Computed values

thortveitite-type indium digermanate, spin-unpolarized by r²SCAN -> E_form -1.82 eV/atom
InSc3O [#221] by r²SCAN+rVV10 -> bulk modulus K 109 GPa
V4Si2C [#55], (130) slab by r²SCAN -> surface energy per unit area 2.66 J m⁻²
Ga2CaLi3 [#12] by r²SCAN -> bulk modulus K 32 GPa
tetragonal perovskite sodium tantalum oxide by r²SCAN (remark: without LO-TO splitting) -> top zone-centre optical mode 921 cm^-1
Fe7Li5O12 [#5] by r²SCAN+U -> net magnetic moment μ 0.54 Bohr magnetons per atom
Zr2Se [#58] by r²SCAN -> modulus of elasticity in shear 60 GPa, elastic modulus 155 GPa
In2ZnSiN4 [#121], (102) slab by r²SCAN -> ionisation energy 5.28 eV
Ga2Sr3O6 [#148] by HSE06 -> calculated bandgap 4.46 eV
ordered HgGeAs0.5P1.5 [#5] by r²SCAN+rVV10 -> E_form 0.00 eV/atom
Ca4In2N [I41/amd] by r²SCAN -> bulk modulus K 48 GPa
ZnPt4La2Si3 [#115] by r²SCAN -> volume 18.5 Å^3/atom
Mg2GaAsN4 [Pmn21], (110) surface by r²SCAN -> surface energy per unit area 1.46 J m⁻²
SrLiSb2 [#129] by Meep, on r²SCAN+rVV10 -> wire-grid extinction ratio (ER) at λ = 365 nm 17.9 dB, pass-axis transmittance of the wire grid at 365 nm 68 %
Mg2InSbN4 [Pmn21] by HSE06 -> a-axis lattice thermal conductivity at 300 K (BTE, HSE06) 62.60 W/(m K), κph,b (300 K, HSE06 BTE) 39.13 W/(m K), phonon thermal conductivity along c at 300 K from Boltzmann transport calculations with the HSE06 hybrid functional 49.85 W/(m K), phonon MFP at 50% of cumulative κL at 300 K from the HSE06 Boltzmann transport equation 301.7 nm, κL,avg (300 K, isotopically pure, BTE, HSE06) 51.85 W/(m K), four-phonon scattering rate normalized to the total rate for heat-carrying phonons at 300 K (BTE at the HSE06 level) 3.1 %
BeAg2SiS4 [#7] by HSE06 -> calculated direct band gap 3.61 eV, calculated band gap with SOC 3.58 eV
tantalum digermanide [#180] by r²SCAN -> E_form -0.20 eV/atom
TiMg4N4 [#63] by r²SCAN -> density 3.05 g/cm3, energy relative to the most stable decomposition products 123 meV atom⁻¹, energy of cohesion 4.49 eV/atom
garnet-type Tm2Ca3Ge3O12 by r²SCAN -> ion-clamped dielectric constant (r²SCAN) 3.38
HgCu2SiTe2Se2 [#5], temperature: 300 by Boltzmann equation in the hybrid HSE06 -> orientationally averaged κph at T = 300 K from the BTE with HSE06 force constants 1.58 W/(m K), smallest eigenvalue of κ_lat (HSE06, phonon BTE, T = 300 K) 1.32 W/(m K), ratio of largest to smallest principal lattice thermal conductivity at 300 K from the phonon Boltzmann equation at the HSE06 level 1.31, mean frequency-normalised phonon linewidth at 300 K from HSE06 Boltzmann transport 3.40 %, relative coherence contribution to the lattice thermal conductivity at 300 K (BTE, HSE06) 5.45 %
AcMgPb [I4/mmm] by PBEsol -> E_form -0.45 eV/atom
CeAg2Si2 [I4/mmm] by r²SCAN -> E_form -0.45 eV/atom
NiCaSi2O6 clinopyroxene by Boltzmann equation in the hybrid HSE06 (remark: without scattering by spins) -> ratio of largest to smallest principal lattice thermal conductivity at 300 K from the phonon Boltzmann equation at the HSE06 level 1.83, phonon thermal conductivity κph at 300 K in the direction of poorest heat conduction, calculated with HSE06 5.36 W/(m K), orientationally averaged κph at T = 300 K from the BTE with HSE06 force constants 7.01 W/(m K)
CdCa2O3 [#164] by r²SCAN -> net magnetic moment μ 0.00 Bohr magnetons per atom
In2GeTe [#122] by QSGW -> minimum direct band gap (QSGW) 0.61 eV
ordered Mg0.5Cd0.5Te0.5Se0.5 [#160] by HSE06 -> calculated direct band gap 1.83 eV
Mg2HgTe3 [P3m1] by r²SCAN -> volume 34.3 Å^3/atom
InGeTe3 [R-3] by PBEsol -> ion-clamped dielectric constant 16.29, lowest zone-centre optical mode frequency 27 cm^-1, maximum zone-center phonon frequency with LO-TO splitting 274 cm^-1, static birefringence 1.495, lowest polar phonon frequency 55 cm^-1
Ni7Ca2P4 [#31] by r²SCAN, for the best-conducting or the mean polarisation (remark: above a zero of ε1 at 1.35 eV that is too damped to count) -> lowest plasmon energy (best-conducting or mean polarization) 18.91 eV
PaTlO3 [#221], (100) slab by r²SCAN -> surface energy per unit area 0.78 J m⁻²
CuTb3O6 [#2] by r²SCAN+U with the gap of HSE06, with independent particles -> film k at 365 nm 0.84, optical constant n of the film at a wavelength of 365 nm 2.37
La3AgSnS7 [P63] by HSE06 -> calculated direct band gap 3.06 eV